When the (100) surface of cotunnite-type barium dihydride (16.6 Å film) is calculated with GGA-PBEsol, the calculated smallest direct gap is 2.961 eV. When MoSBr in F-43m is calculated with PET-OMat-S (machine-learned potential), the volume is 21 Å³/atom. When monoclinic HfW2MoN4 in Pm is calculated with PET-OMat-S (machine-learned potential), the formation energy is -0.7 eV/atom. When the (11-20) surface of HfWN2 in P-6m2 (4.4 Å film) is calculated with r²SCAN, the calculated band gap is 0.0 eV. We ran PET-OMAD-S (machine-learned potential) on monoclinic SeS5 in C2 (remark: doubtful: it includes the strain energy of another functional's geometry) and found that its formation energy is 0.0 eV/atom. When the point defect W_{i}× in hexagonal WSe2 (tungsten(IV) selenide) in P63/mmc (under -3% of biaxial strain in the (0001) plane, 24-atom cell, Se-rich) is calculated with r²SCAN (remark: doubtful: it includes the strain energy of another functional's geometry), the formation energy is 6.9 eV. We ran GGA-PBEsol on monoclinic RbH2CdOI3 in Cc and found that its mean distance from Cd to its 4 nearest neighbours is 2.785 Å. We ran vdW-DF2 on the (11-20) surface of rhombohedral Al5P2As3 in R3m (6.0 Å film) and found that its calculated band gap is 0.6 eV. When the point defect V_{In}× in rhombohedral InGaTe2 in R-3m (28-atom cell, from the pure elements) is calculated with GGA-PBEsol (remark: doubtful), the formation energy is 0.6 eV. When the point defect O_{i}× in rhombohedral GeSb2Se4 in R3m (28-atom cell) is calculated with rev-vdW-DF2, the largest shift of a host atom is 0.524 Å. We ran PET-MAD-S 1.6 (machine-learned potential) on a neutral Ti-on-Ru antisite (next to 2 Nb and 6 Ti) in Ti5NbRu6 in I4/mmm (24-atom cell, from the pure elements) and found that its formation energy is 1.3 eV. As measured, bulk ZnS (6H, P63mc) has a band gap of 3.84 eV. We ran PBE0@PBE on the (10-10) surface of 6H-zinc(II) sulfide in P63mc (11.1 Å film) and found that its calculated band gap is 2.8 eV. When the point defect V_{Ge}× (site 2 of 2) in B35 iron monogermanide (36-atom cell, Ge-rich) is calculated with MACE-MPA-0 (machine-learned potential), the formation energy is 2.1 eV. We ran HSE06@PBE on the (010) surface of MgZnO2 in Pmc21 (5.7 Å film) and found that its ionization energy is 7.8 eV. We ran SevenNet-l3i5 (machine-learned potential) on a neutral Pb vacancy in Ag5Pb2O6 in P-31m (26-atom cell, from the pure elements) and found that its formation energy is 4.7 eV. When a neutral N vacancy (site 3 of 4) in Ge2SiN4 in R3m (28-atom cell) is calculated with r2SCAN+rVV10, the calculated widest gap near the Fermi level is 1.188 eV and the calculated gap between filled and empty levels is 0.000 eV. When As substituting for S (next to 3 Mo) in TiMoS4 in P-6m2 (1 in 16) is calculated with LDA, the density of states within about 0.4 eV of the Fermi level is 0.403 states/eV per atom. We ran LDA on the (110) surface of orthorhombic CoAuSi2 in Pmc21 (9.0 Å film) and found that its work function is 5.1 eV. We ran MACE-MPA-0 (machine-learned potential) on trigonal K2NaNb3O9 in P3m1 and found that its volume is 14 Å³/atom. We ran GGA-PBE on hexagonal HfZrN2 in P-6m2 (remark: doubtful: it includes the strain energy of another functional's geometry) and found that its formation energy is -1.7 eV/atom. We ran GGA-PBEsol on the point defect V_{Pb}× in rhombohedral Pb2SeTe in R-3m (28-atom cell) and found that its mean outward shift of the defect site's first shell of neighbours is 0.040 Å and its largest shift of a host atom is 0.122 Å. We ran PET-OMat-S (machine-learned potential) on monoclinic Al2GaB3N6 in Cm and found that its formation energy is -0.8 eV/atom. When the point defect Al_{Cu}× (12-fold site) in monoclinic AlCu in P21/m (32-atom cell) is calculated with GGA-PBEsol, the mean outward shift of the defect site's first shell of neighbours is 0.030 Å and the largest shift of a host atom is 0.179 Å. We ran LAK on an isolated sheet of litharge (plumbous oxide) (1 layer) and found that its ionization energy is 4.7 eV.